Calculated properties

transition-state theory with Eckart tunneling on PBE0-D3(BJ)//ωB97X-D3(BJ) gives the gas-phase protolysis Ru(OH)Cl3 + H2O → Ru(OH)2Cl2 + HCl (remark: the same calculation in ωB97M-V missed its lab check on rates) a log10 k at 100 °C (high-pressure limit, k in cm³ molecule⁻¹ s⁻¹) of -14.4, a log10 k at 200 °C (high-pressure limit, k in cm³ molecule⁻¹ s⁻¹) of -14.2, a log10 k at 300 °C (high-pressure limit, k in cm³ molecule⁻¹ s⁻¹) of -14.1 and a log10 k at 400 °C (high-pressure limit, k in cm³ molecule⁻¹ s⁻¹) of -14.0.

transition-state theory with Eckart tunneling on ωB97M-V//ωB97X-D3(BJ) gives the gas-phase conversion of ZrCl$_{3}$I to ZrCl$_{2}$I$_{2}$ via protonolysis by HI with release of HCl (remark: this method missed its lab check on rates) a log10 k at 100 °C (high-pressure limit, k in cm³ molecule⁻¹ s⁻¹) of -19.3, a log10 k at 200 °C (high-pressure limit, k in cm³ molecule⁻¹ s⁻¹) of -18.0, a log10 k at 300 °C (high-pressure limit, k in cm³ molecule⁻¹ s⁻¹) of -17.1 and a log10 k at 400 °C (high-pressure limit, k in cm³ molecule⁻¹ s⁻¹) of -16.4.

transition-state theory with Eckart tunneling on CCSD(T)//ωB97X-D3(BJ) gives the bimolecular gas-phase exchange HfH$_{2}$Cl$_{2}$ + SiH$_{4}$ → HfH$_{3}$Cl + SiH$_{3}$Cl (remark: not checked against measurements; its basis overbinds saddles with such heavy atoms, so the barrier is probably too low) a log10 k at 100 °C (high-pressure limit, k in cm³ molecule⁻¹ s⁻¹) of -29.4, a log10 k at 200 °C (high-pressure limit, k in cm³ molecule⁻¹ s⁻¹) of -26.1, a log10 k at 300 °C (high-pressure limit, k in cm³ molecule⁻¹ s⁻¹) of -23.9 and a log10 k at 400 °C (high-pressure limit, k in cm³ molecule⁻¹ s⁻¹) of -22.3.

transition-state theory with Eckart tunneling on ωB97M-V//ωB97X-D3(BJ) predicts that the bimolecular gas-phase exchange AlHF$_{2}$ + SiH$_{4}$ → AlH$_{2}$F + SiH$_{3}$F (remark: not checked against measurements) has a log10 k at 100 °C (high-pressure limit, k in cm³ molecule⁻¹ s⁻¹) of -20.4, a log10 k at 200 °C (high-pressure limit, k in cm³ molecule⁻¹ s⁻¹) of -18.9, a log10 k at 300 °C (high-pressure limit, k in cm³ molecule⁻¹ s⁻¹) of -17.8 and a log10 k at 400 °C (high-pressure limit, k in cm³ molecule⁻¹ s⁻¹) of -17.0.

transition-state theory with Eckart tunneling on ωB97M-V//ωB97X-D3(BJ) predicts that the bimolecular gas-phase exchange SiH(CH$_{2}$CH$_{3}$)(CH$_{3}$)$_{2}$ + Zn(C$_{2}$H$_{5}$)$_{2}$ → SiH(CH$_{2}$CH$_{3}$)$_{2}$(CH$_{3}$) + Zn(C$_{2}$H$_{5}$)(CH$_{3}$) (remark: not checked against measurements) has a log10 k at 100 °C (high-pressure limit, k in cm³ molecule⁻¹ s⁻¹) of -43.1, a log10 k at 200 °C (high-pressure limit, k in cm³ molecule⁻¹ s⁻¹) of -37.6, a log10 k at 300 °C (high-pressure limit, k in cm³ molecule⁻¹ s⁻¹) of -34.0 and a log10 k at 400 °C (high-pressure limit, k in cm³ molecule⁻¹ s⁻¹) of -31.4.

transition-state theory with Eckart tunneling on ωB97M-V//ωB97X-D3(BJ) gives the gas-phase ligand exchange Ru(CH2CHCH2)2(cod) + SiH3N(CH3)2 → Ru(CH2CHCH2)(N(CH3)2)(cod) + SiH3CH2CHCH2 (cod: 1,5-cyclooctadiene) (remark: not checked against measurements; part of the path wasn't followed, so the barrier may be higher) a log10 k at 100 °C (high-pressure limit, k in cm³ molecule⁻¹ s⁻¹) of -42.3, a log10 k at 200 °C (high-pressure limit, k in cm³ molecule⁻¹ s⁻¹) of -37.0, a log10 k at 300 °C (high-pressure limit, k in cm³ molecule⁻¹ s⁻¹) of -33.4 and a log10 k at 400 °C (high-pressure limit, k in cm³ molecule⁻¹ s⁻¹) of -30.9.

transition-state theory with Eckart tunneling on r2SCAN-D4//ωB97X-D3(BJ) predicts that the gas-phase conversion of WH$_{2}$Cl$_{3}$ to WH$_{3}$Cl$_{2}$ via protonolysis by H$_{2}$ with release of HCl (remark: the same calculation in ωB97M-V missed its lab check on rates; a structure keeps a stray imaginary mode; strong spin-orbit coupling is left out) has a log10 k at 100 °C (high-pressure limit, k in cm³ molecule⁻¹ s⁻¹) of -25.5, a log10 k at 200 °C (high-pressure limit, k in cm³ molecule⁻¹ s⁻¹) of -22.7, a log10 k at 300 °C (high-pressure limit, k in cm³ molecule⁻¹ s⁻¹) of -20.9 and a log10 k at 400 °C (high-pressure limit, k in cm³ molecule⁻¹ s⁻¹) of -19.7.

transition-state theory with Eckart tunneling on PBE0-D3(BJ)//ωB97X-D3(BJ) gives the gas-phase oxidative-addition pathway from RhH(CO)$_{3}$ + CH$_{3}$CH$_{2}$I to RhH(C$_{2}$H$_{5}$)I(CO)$_{3}$ (remark: the same calculation in ωB97M-V missed its lab check on rates; may be far slower at low pressure; backside and radical paths weren't searched) a log10 k at 100 °C (high-pressure limit, k in cm³ molecule⁻¹ s⁻¹) of -30.6, a log10 k at 200 °C (high-pressure limit, k in cm³ molecule⁻¹ s⁻¹) of -27.3, a log10 k at 300 °C (high-pressure limit, k in cm³ molecule⁻¹ s⁻¹) of -25.2 and a log10 k at 400 °C (high-pressure limit, k in cm³ molecule⁻¹ s⁻¹) of -23.7.

transition-state theory with Eckart tunneling on PBE0-D3(BJ)//ωB97X-D3(BJ) gives the bimolecular gas-phase exchange ScCl$_{3}$ + SiF$_{4}$ → ScCl$_{2}$F + SiClF$_{3}$ (remark: not checked against measurements; part of the path wasn't followed, so the barrier may be higher) a log10 k at 100 °C (high-pressure limit, k in cm³ molecule⁻¹ s⁻¹) of -15.3, a log10 k at 200 °C (high-pressure limit, k in cm³ molecule⁻¹ s⁻¹) of -15.1, a log10 k at 300 °C (high-pressure limit, k in cm³ molecule⁻¹ s⁻¹) of -14.9 and a log10 k at 400 °C (high-pressure limit, k in cm³ molecule⁻¹ s⁻¹) of -14.7.

transition-state theory with Eckart tunneling on PBE0-D3(BJ)//ωB97X-D3(BJ) gives the gas-phase ligand exchange Ti(CH3)2Cp2 + AlCl3 → Ti(CH3)2CpCl + AlCpCl2 (remark: not checked against measurements; a lower saddle may exist) a log10 k at 100 °C (high-pressure limit, k in cm³ molecule⁻¹ s⁻¹) of -16.8, a log10 k at 200 °C (high-pressure limit, k in cm³ molecule⁻¹ s⁻¹) of -16.4, a log10 k at 300 °C (high-pressure limit, k in cm³ molecule⁻¹ s⁻¹) of -16.2 and a log10 k at 400 °C (high-pressure limit, k in cm³ molecule⁻¹ s⁻¹) of -16.0.

transition-state theory with Eckart tunneling on r2SCAN-D4//ωB97X-D3(BJ) predicts that the gas-phase conversion of SiHCl$_{3}$ to SiCl$_{3}$OC(CH$_{3}$)(O) via protonolysis by CH$_{3}$C(O)OH with release of H$_{2}$ (remark: the same calculation in ωB97M-V missed its lab check on rates) has a log10 k at 100 °C (high-pressure limit, k in cm³ molecule⁻¹ s⁻¹) of -23.7, a log10 k at 200 °C (high-pressure limit, k in cm³ molecule⁻¹ s⁻¹) of -21.9, a log10 k at 300 °C (high-pressure limit, k in cm³ molecule⁻¹ s⁻¹) of -20.7 and a log10 k at 400 °C (high-pressure limit, k in cm³ molecule⁻¹ s⁻¹) of -19.9.

transition-state theory with Eckart tunneling on r2SCAN-D4//ωB97X-D3(BJ) (ωB97X-V for some structures) predicts that the gas-phase oxidative addition RuCl2(CO)2 + SiH2Cl2 → Ru(SiH2Cl)Cl3(CO)2 (remark: the same calculation in ωB97M-V missed its lab check on rates; a lower saddle may exist; needs a change of spin, so may be far slower; may be far slower at low pressure; a path in another spin may be far faster) has a log10 of the HPL rate coefficient (cm³ molecule⁻¹ s⁻¹) on the triplet PES at 100 °C of -35.0, a log10 of the HPL rate coefficient (cm³ molecule⁻¹ s⁻¹) on the triplet PES at 200 °C of -30.6, a log10 of the HPL rate coefficient (cm³ molecule⁻¹ s⁻¹) on the triplet PES at 300 °C of -27.7 and a log10 of the HPL rate coefficient (cm³ molecule⁻¹ s⁻¹) on the triplet PES at 400 °C of -25.7.

transition-state theory with Eckart tunneling on PW6B95-D3(BJ)//ωB97X-D3(BJ) gives the gas-phase conversion of VOCl$_{3}$ to VO(SiCl$_{3}$)Cl$_{2}$ via silylation by SiHCl$_{3}$ with release of HCl (remark: not checked against measurements) a log10 k at 100 °C (high-pressure limit, k in cm³ molecule⁻¹ s⁻¹) of -37.8, a log10 k at 200 °C (high-pressure limit, k in cm³ molecule⁻¹ s⁻¹) of -32.9, a log10 k at 300 °C (high-pressure limit, k in cm³ molecule⁻¹ s⁻¹) of -29.6 and a log10 k at 400 °C (high-pressure limit, k in cm³ molecule⁻¹ s⁻¹) of -27.3.

transition-state theory with Eckart tunneling on ωB97M-V//ωB97X-D3(BJ) gives the gas-phase conversion of Sn(OH)$_{2}$Cl$_{2}$ to Sn(OH)$_{3}$Cl via protonolysis by H$_{2}$O with release of HCl (remark: this method missed its lab check on rates) a log10 k at 100 °C (high-pressure limit, k in cm³ molecule⁻¹ s⁻¹) of -19.9, a log10 k at 200 °C (high-pressure limit, k in cm³ molecule⁻¹ s⁻¹) of -18.7, a log10 k at 300 °C (high-pressure limit, k in cm³ molecule⁻¹ s⁻¹) of -17.9 and a log10 k at 400 °C (high-pressure limit, k in cm³ molecule⁻¹ s⁻¹) of -17.3.

transition-state theory with Eckart tunneling on PBE0-D3(BJ)//ωB97X-D3(BJ) gives the gas-phase ligand exchange Rh(C2H4)2(acac) + GeH4 → RhH(C2H4)2 + GeH3OC(CH3)(CHC(CH3)(O)) (acac: acetylacetonate) (remark: not checked against measurements; a far lower saddle may exist) a log10 k at 100 °C (high-pressure limit, k in cm³ molecule⁻¹ s⁻¹) of -32.4, a log10 k at 200 °C (high-pressure limit, k in cm³ molecule⁻¹ s⁻¹) of -28.4, a log10 k at 300 °C (high-pressure limit, k in cm³ molecule⁻¹ s⁻¹) of -25.7 and a log10 k at 400 °C (high-pressure limit, k in cm³ molecule⁻¹ s⁻¹) of -23.8.

transition-state theory with Eckart tunneling on CCSD(T)//ωB97X-D3(BJ) gives the gas-phase abstraction Al(CH3)2Cl + NH2 → Al(CH2)(CH3)Cl + NH3 (remark: this method's rates of abstraction were about tenfold off measurements; overstated, as the saddle lies below the reactants) a log10 k at 100 °C (high-pressure limit, k in cm³ molecule⁻¹ s⁻¹) of -10.0, a log10 k at 200 °C (high-pressure limit, k in cm³ molecule⁻¹ s⁻¹) of -10.7, a log10 k at 300 °C (high-pressure limit, k in cm³ molecule⁻¹ s⁻¹) of -11.1 and a log10 k at 400 °C (high-pressure limit, k in cm³ molecule⁻¹ s⁻¹) of -11.3.

transition-state theory with Eckart tunneling on ωB97M-V//ωB97X-D3(BJ) gives the bimolecular gas-phase exchange PtF$_{6}$ + BCl$_{3}$ → PtClF$_{5}$ + BCl$_{2}$F (remark: not checked against measurements; in ωB97M-V at 300 °C it's limited by collisions, so only an upper bound; overstated, as the saddle lies below the reactants; strong spin-orbit coupling is left out) a log10 k at 100 °C (high-pressure limit, k in cm³ molecule⁻¹ s⁻¹) of -9.6, a log10 k at 200 °C (high-pressure limit, k in cm³ molecule⁻¹ s⁻¹) of -9.6, a log10 k at 300 °C (high-pressure limit, k in cm³ molecule⁻¹ s⁻¹) of -9.5 and a log10 k at 400 °C (high-pressure limit, k in cm³ molecule⁻¹ s⁻¹) of -9.5.

transition-state theory with Eckart tunneling on r2SCAN-D4//ωB97X-D3(BJ) predicts that the gas-phase conversion of AlH(CH$_{3}$O)(CH$_{3}$) to AlH(CH$_{3}$O)$_{2}$ via protonolysis by CH$_{3}$OH with release of CH$_{4}$ (remark: the same calculation in ωB97M-V missed its lab check on rates; overstated, as the saddle lies below the reactants) has a log10 k at 100 °C (high-pressure limit, k in cm³ molecule⁻¹ s⁻¹) of -10.4, a log10 k at 200 °C (high-pressure limit, k in cm³ molecule⁻¹ s⁻¹) of -11.3, a log10 k at 300 °C (high-pressure limit, k in cm³ molecule⁻¹ s⁻¹) of -11.8 and a log10 k at 400 °C (high-pressure limit, k in cm³ molecule⁻¹ s⁻¹) of -12.1.

transition-state theory with Eckart tunneling on PBE0-D3(BJ)//ωB97X-D3(BJ) (ωB97X-V for some structures) gives the gas-phase ligand exchange WH(O)Cl3 + AlH3 → WH2(O)Cl2 + AlH2Cl (remark: not checked against measurements; overstated, as the saddle lies below the reactants) a log10 k at 100 °C (high-pressure limit, k in cm³ molecule⁻¹ s⁻¹) of -11.5, a log10 k at 200 °C (high-pressure limit, k in cm³ molecule⁻¹ s⁻¹) of -11.8, a log10 k at 300 °C (high-pressure limit, k in cm³ molecule⁻¹ s⁻¹) of -11.9 and a log10 k at 400 °C (high-pressure limit, k in cm³ molecule⁻¹ s⁻¹) of -12.0.

transition-state theory with Eckart tunneling on CCSD(T)//ωB97X-D3(BJ) predicts that the gas-phase conversion of SiHI$_{2}$OH to SiI$_{2}$(OH)$_{2}$ via protonolysis by H$_{2}$O with release of H$_{2}$ (remark: the same calculation in ωB97M-V missed its lab check on rates; its basis overbinds saddles with such heavy atoms, so the barrier is probably too low) has a log10 k at 100 °C (high-pressure limit, k in cm³ molecule⁻¹ s⁻¹) of -32.9, a log10 k at 200 °C (high-pressure limit, k in cm³ molecule⁻¹ s⁻¹) of -29.1, a log10 k at 300 °C (high-pressure limit, k in cm³ molecule⁻¹ s⁻¹) of -26.4 and a log10 k at 400 °C (high-pressure limit, k in cm³ molecule⁻¹ s⁻¹) of -24.5.

transition-state theory with Eckart tunneling on r2SCAN-D4//ωB97X-D3(BJ) gives the gas-phase protolysis WH2Cp2 + CH3SH → WH2(CH3S)Cp + CpH (remark: the same calculation in ωB97M-V missed its lab check on rates; part of the path wasn't followed, so the barrier may be higher) a log10 k at 100 °C (high-pressure limit, k in cm³ molecule⁻¹ s⁻¹) of -30.3, a log10 k at 200 °C (high-pressure limit, k in cm³ molecule⁻¹ s⁻¹) of -27.0, a log10 k at 300 °C (high-pressure limit, k in cm³ molecule⁻¹ s⁻¹) of -24.8 and a log10 k at 400 °C (high-pressure limit, k in cm³ molecule⁻¹ s⁻¹) of -23.3.

transition-state theory with Eckart tunneling on PW6B95-D3(BJ)//ωB97X-D3(BJ) predicts that the gas-phase reaction Rh(Me-amd)(CO)$_{2}$ + NH$_{2}$ → Rh(CH$_{3}$NC(CH$_{2}$)NCH$_{3}$)(CO)$_{2}$ + NH$_{3}$ (Me-amd: N,N'-dimethylacetamidinate) (remark: not checked against measurements) has a log10 k at 100 °C (high-pressure limit, k in cm³ molecule⁻¹ s⁻¹) of -16.0, a log10 k at 200 °C (high-pressure limit, k in cm³ molecule⁻¹ s⁻¹) of -15.5, a log10 k at 300 °C (high-pressure limit, k in cm³ molecule⁻¹ s⁻¹) of -15.2 and a log10 k at 400 °C (high-pressure limit, k in cm³ molecule⁻¹ s⁻¹) of -14.9.

transition-state theory with Eckart tunneling on r2SCAN-D4//ωB97X-D3(BJ) predicts that the gas-phase abstraction Ir(EtCp)(CO)2 + O → Ir(cyclo[C(CH2CH2)CHCHCHCH])(CO)2 + OH (remark: not checked against measurements) has a log10 k at 100 °C (high-pressure limit, k in cm³ molecule⁻¹ s⁻¹) of -9.2, a log10 k at 200 °C (high-pressure limit, k in cm³ molecule⁻¹ s⁻¹) of -9.2, a log10 k at 300 °C (high-pressure limit, k in cm³ molecule⁻¹ s⁻¹) of -9.2 and a log10 k at 400 °C (high-pressure limit, k in cm³ molecule⁻¹ s⁻¹) of -9.1.

transition-state theory with Eckart tunneling on PW6B95-D3(BJ)//ωB97X-D3(BJ) predicts that the metathesis reaction WO2Cl2 + GeH4 → WH(O)2Cl + GeH3Cl in the gas phase (remark: not checked against measurements) has a log10 k at 100 °C (high-pressure limit, k in cm³ molecule⁻¹ s⁻¹) of -29.6, a log10 k at 200 °C (high-pressure limit, k in cm³ molecule⁻¹ s⁻¹) of -26.1, a log10 k at 300 °C (high-pressure limit, k in cm³ molecule⁻¹ s⁻¹) of -23.9 and a log10 k at 400 °C (high-pressure limit, k in cm³ molecule⁻¹ s⁻¹) of -22.3.

transition-state theory with Eckart tunneling on PW6B95-D3(BJ)//ωB97X-D3(BJ) predicts that the gas-phase protolysis Ru(CH2CHCH2)2(cod) + CH3OH → Ru(CH2CHCH2)(CH3O)(cod) + CH3CHCH2 (cod: 1,5-cyclooctadiene) (remark: the same calculation in ωB97M-V missed its lab check on rates) has a log10 k at 100 °C (high-pressure limit, k in cm³ molecule⁻¹ s⁻¹) of -26.6, a log10 k at 200 °C (high-pressure limit, k in cm³ molecule⁻¹ s⁻¹) of -24.1, a log10 k at 300 °C (high-pressure limit, k in cm³ molecule⁻¹ s⁻¹) of -22.4 and a log10 k at 400 °C (high-pressure limit, k in cm³ molecule⁻¹ s⁻¹) of -21.2.

transition-state theory with Eckart tunneling on PBE0-D3(BJ)//ωB97X-D3(BJ) gives the gas-phase conversion of Al(CH$_{3}$)$_{2}$Cl to Al(SiCl$_{3}$)(CH$_{3}$)Cl via silylation by Si$_{2}$Cl$_{6}$ with release of SiCl$_{3}$CH$_{3}$ (remark: not checked against measurements) a log10 k at 100 °C (high-pressure limit, k in cm³ molecule⁻¹ s⁻¹) of -30.1, a log10 k at 200 °C (high-pressure limit, k in cm³ molecule⁻¹ s⁻¹) of -27.2, a log10 k at 300 °C (high-pressure limit, k in cm³ molecule⁻¹ s⁻¹) of -25.2 and a log10 k at 400 °C (high-pressure limit, k in cm³ molecule⁻¹ s⁻¹) of -23.8.

transition-state theory with Eckart tunneling on CCSD(T)//ωB97X-D3(BJ) gives the gas-phase reaction WCl5 + SiH3OH → W(OSiH3)Cl4 + HCl (second reactant: a molecular model of a lone silanol, in its smallest model; surface modeled: silica) (remark: not checked against measurements; strong spin-orbit coupling is left out; its basis overbinds saddles with such heavy atoms, so the barrier is probably too low) a log10 k at 100 °C (high-pressure limit, k in cm³ molecule⁻¹ s⁻¹) of -14.1, a log10 k at 200 °C (high-pressure limit, k in cm³ molecule⁻¹ s⁻¹) of -14.2, a log10 k at 300 °C (high-pressure limit, k in cm³ molecule⁻¹ s⁻¹) of -14.2 and a log10 k at 400 °C (high-pressure limit, k in cm³ molecule⁻¹ s⁻¹) of -14.2.

transition-state theory with Eckart tunneling on ωB97M-V//ωB97X-D3(BJ) (ωB97X-V for some structures) gives the reaction of RuF5 with H2O2 to form Ru(OOH)F4 and HF in the gas phase (remark: this method missed its lab check on rates; overstated, as the saddle lies below the reactants) a log10 k at 100 °C (high-pressure limit, k in cm³ molecule⁻¹ s⁻¹) of -9.5, a log10 k at 200 °C (high-pressure limit, k in cm³ molecule⁻¹ s⁻¹) of -9.8, a log10 k at 300 °C (high-pressure limit, k in cm³ molecule⁻¹ s⁻¹) of -10.3 and a log10 k at 400 °C (high-pressure limit, k in cm³ molecule⁻¹ s⁻¹) of -10.7.

transition-state theory with Eckart tunneling on ωB97M-V//ωB97X-D3(BJ) gives the gas-phase oxidative-addition pathway from Pt(CH$_{3}$)$_{2}$(CO) + SiH$_{2}$Cl$_{2}$ to Pt(SiH$_{2}$Cl)(CH$_{3}$)$_{2}$Cl(CO) (remark: this method missed its lab check on rates; overstated, as the saddle lies below the reactants; may be far slower at low pressure) a log10 k at 100 °C (high-pressure limit, k in cm³ molecule⁻¹ s⁻¹) of -13.5, a log10 k at 200 °C (high-pressure limit, k in cm³ molecule⁻¹ s⁻¹) of -14.0, a log10 k at 300 °C (high-pressure limit, k in cm³ molecule⁻¹ s⁻¹) of -14.2 and a log10 k at 400 °C (high-pressure limit, k in cm³ molecule⁻¹ s⁻¹) of -14.4.

transition-state theory with Eckart tunneling on ωB97M-V//ωB97X-D3(BJ) gives the gas-phase protolysis Ru(CH2CHCH2)2(cod) + N2H4 → Ru(CH2CHCH2)(NH2NH)(cod) + CH3CHCH2 (cod: 1,5-cyclooctadiene) (remark: this method missed its lab check on rates; a far lower saddle may exist) a log10 k at 100 °C (high-pressure limit, k in cm³ molecule⁻¹ s⁻¹) of -28.8, a log10 k at 200 °C (high-pressure limit, k in cm³ molecule⁻¹ s⁻¹) of -25.9, a log10 k at 300 °C (high-pressure limit, k in cm³ molecule⁻¹ s⁻¹) of -23.9 and a log10 k at 400 °C (high-pressure limit, k in cm³ molecule⁻¹ s⁻¹) of -22.5.

transition-state theory with Eckart tunneling on r2SCAN-D4//ωB97X-D3(BJ) predicts that the gas-phase conversion of Ti(CH$_{3}$)Cl$_{3}$ to Ti(SiCl$_{3}$)(CH$_{3}$)Cl$_{2}$ via silylation by SiHCl$_{3}$ with release of HCl (remark: not checked against measurements) has a log10 k at 100 °C (high-pressure limit, k in cm³ molecule⁻¹ s⁻¹) of -40.9, a log10 k at 200 °C (high-pressure limit, k in cm³ molecule⁻¹ s⁻¹) of -35.5, a log10 k at 300 °C (high-pressure limit, k in cm³ molecule⁻¹ s⁻¹) of -31.9 and a log10 k at 400 °C (high-pressure limit, k in cm³ molecule⁻¹ s⁻¹) of -29.4.

transition-state theory with Eckart tunneling on r2SCAN-D4//ωB97X-D3(BJ) predicts that the gas-phase conversion of WCl$_{6}$ to W(PH$_{2}$)Cl$_{5}$ via protonolysis by PH$_{3}$ with release of HCl (remark: the same calculation in ωB97M-V missed its lab check on rates) has a log10 k at 100 °C (high-pressure limit, k in cm³ molecule⁻¹ s⁻¹) of -32.1, a log10 k at 200 °C (high-pressure limit, k in cm³ molecule⁻¹ s⁻¹) of -28.0, a log10 k at 300 °C (high-pressure limit, k in cm³ molecule⁻¹ s⁻¹) of -25.3 and a log10 k at 400 °C (high-pressure limit, k in cm³ molecule⁻¹ s⁻¹) of -23.4.